Calculated properties

r²SCAN's bands fitted to HSE06's (with spin-orbit coupling) run on ordered ZnSe0.75S0.25 [I-42m], temperature: 600, bands: hse06, doping: 19 finished: E_g used (HSE06+SOC, < 0 for band overlap) = 2.56 eV
r²SCAN run on Mn3Co3Ga2 [P-4m2] finished: site magnetic moment (max.) = 3.38 μB, magnetization = 0.73 T, magnitude of the spin polarization at the Fermi level = 74 %, energy gain of the FM state over the most stable alternative spin configuration = -104 meV per magnetic atom
r²SCAN run on Sr8Cu3In4N5 [Immm] finished: E_f = -0.63 eV per atom
r²SCAN run on CuCoS4 [P2_1/c], (010)-oriented surface finished: surface energy = 0.39 J m⁻²
a learned potential, harmonic, on a structure that the potential relaxed and DFT didn't run on Ti2GaSi3 [Amm2] finished: lowest zone-center optical phonon frequency (MLIP, imaginary shown as negative) = 133 cm⁻¹, maximum phonon frequency at Γ from a machine-learned interatomic potential (no NAC) = 432 cm⁻¹, lowest phonon frequency at cell-doubling wavevectors from a machine-learning potential (negative if imaginary) = 89 cm⁻¹, MLIP minimum phonon frequency ω_min (negative if imaginary, otherwise 0) = 0 cm⁻¹, highest phonon wavenumber calculated with a machine-learning force field = 433 cm⁻¹, mean phonon frequency ⟨ω⟩ (MLIP) = 258 cm⁻¹
r²SCAN run on ScCo6Ge6 [P6/mmm], (10-10)-oriented surface finished: surface energy = 1.57 J m⁻²
GGA-PBEsol run on rock-salt ScSe [Fm-3m] finished: modulus of elasticity in shear = 44 GPa, Young's modulus = 114 GPa
GGA-PBEsol run on Ti5Al3C [P6_3/mcm], wavelength: 633, thickness: 10 finished: ⟨σ_abs⟩/V over the 400–700 nm band for a small sphere in H₂O = 17.2 μm² per μm³, ⟨σ_abs⟩/V over the 700–1350 nm band for a small sphere in H₂O = 5.0 μm² per μm³, avg. imaginary dielectric constant from band-to-band transitions (800–2500 nm) = 37.5
r²SCAN+rVV10 run on NaCuSe2 [P2_1/c] finished: bulk modulus B = 38 GPa
r²SCAN run on InZr2Te4 [P2/m] finished: modulus of elasticity in shear = 17 GPa, Young's modulus = 42 GPa
r²SCAN+DMFT at 600 K with a fixed double counting run on ZrFe6Ga6 [Immm] finished: light transmittance τ_v (metal film, thickness 10 nm, DMFT) = 22 %, PM-phase bandgap E_g in the DMFT calculation of optical spectra = 0.0 eV, conductivity spectral weight from 0 to 0.5 eV in DMFT, normalised to its band-theory value = 69 %, optical absorption coefficient α at λ = 5000 nm (DMFT) = 26.0 per μm, reflectivity at 5000 nm (DMFT) = 82 %, solar absorptance α_s of a planar surface (DMFT) = 42.8 %
HSE06 run on Ag3SbO4 [P4122] (remark: without LO-TO splitting) finished: maximum zone-center phonon frequency (no LO-TO splitting) = 653 cm⁻¹
DD-r²SCANH with spin-orbit coupling run on Na2Bi4O7 [P-1] finished: E_g^dir − E_g (DD-r2SCANH) = 0.11 eV
HSE06, with r²SCAN's spin-orbit correction run on pyrite PtP2 finished: calculated energy gap of the photodiode's absorbing layer = 1.68 eV
r²SCAN run on SrIrIn2 [Cmcm], (170)-oriented surface finished: surface energy = 0.85 J m⁻²
Meep, on r²SCAN+U with the gap of HSE06 run on SrCu2O3 [Cmmm] finished: wire-grid extinction ratio (ER) at λ = 193 nm = 12.5 dB, wire-grid transmission for the passed polarisation at 193 nm = 42 %